Calculated properties

## hydroxylated α-cristobalite SiO2(101) (single silanols, 4.9 OH/nm²), reaction O-Si(OMe)3* + H2O → O-Si(OH)(OMe)2* + MeOH (co-reactant's ligand exchange; following O-H* + Si(OMe)4 → O-Si(OMe)3* + MeOH; the grafted Si is bonded to one O of the surface), simulation box cross-sectional area: 1.63 nm2
transition-state theory on HSE06-D3(BJ)//r2SCAN+rVV10 with a CCSD(T) cluster correction results
remark: r2SCAN+rVV10 missed its lab check on barriers; a higher saddle may lie on the way
common logarithm of the rate coefficient in s⁻¹ for reaction from the adsorbed state at T = 300 °C: -1.4
common logarithm of the rate coefficient in s⁻¹ for reaction from the adsorbed state at T = 400 °C: 0.4